Formula	Space group	Case	Theory	Remark	Surface energy [J m⁻²]
chalcopyrite BeSnP2	-	(101) surface	r2SCAN	-	0.97
NbNOF6	P4_2cm	(102) surface	r2SCAN+rVV10	-	0.16
D022 TaPt3	I4/mmm	(112) surface	r2SCAN	-	2.06
Pb2SnTa4O13	Cm	(010) surface	PBEsol	perhaps lowered by a distortion	0.99